First-principles data

When Cs2SnCl2I2 (#139) is calculated with HSE (remark: without LO-TO splitting), the top zone-centre optical mode is 112 cm⁻¹.
We ran r²SCAN on BaSrPtGa (#160) and found that its resistivity–mean free path product in the basal plane is 15.04 10⁻¹⁶ Ω m².
When SiAsS (P-1) (-1.2% uniaxial strain along [100]) is calculated with r2SCAN+D3(BJ) (remark: without LO-TO splitting), the top zone-centre optical mode is 545 cm⁻¹.
When L12 CrPt3 (+0.75% biaxial strain in the (110) plane) is calculated with PBEsol+DMFT, the largest persistent d-electron local moment in the paramagnet is 3.575 μ_B and the instantaneous d-shell moment (maximum over sites) is 3.807 μ_B.
We ran LDA on AlSeCl7 (#1) (at 2 GPa) and found that its calculated E_gap is 2.68 eV.
We ran MACE-MPA-0 (machine-learned potential) on Cr3N2 (#166) (-1.6% uniaxial strain along [1-100]) and found that its V/N is 8.8 Å3/atom.
We ran HSE on Au4SnSiBi4 (#6) (+0.75% biaxial strain in the (001) plane) and found that its average DOS within approximately ±0.2 eV of the Fermi level is 0.306 states/eV per atom, its strain energy Es is 0.644 meV/atom and its half-trace of the in-plane stress tensor (compression negative) is 0.426 GPa.
We ran HSE on HgAs2 (Fmmm) (remark: doubtful: it includes the strain energy of another functional's geometry) and found that its formation energy per atom is 0.34 eV/atom.